First-principles data

(001)-oriented ferroelectric PbZr0.5Ti0.5O3 film (P4mm) sandwiched between short-circuited cobalt-terminated CoAl(001) electrodes, 16 cation planes thick, ending in (Zr,Ti)O2 below and PbO above, ordered alloy, CsCl-type CoAl strained to fit the film, abrupt single-domain model by r2SCAN+rVV10 (remark: not checked against measurements) -> top-electrode bias that makes the up and down polarization states degenerate, to first order -0.11 V